In₂Ga₂AlSbAs₄ in #8 | PBE | ΔE_mix vs. Cm In₂Ga₂AlSb₅ and Cm In₂Ga₂AlAs₅ 9.971 meV per atom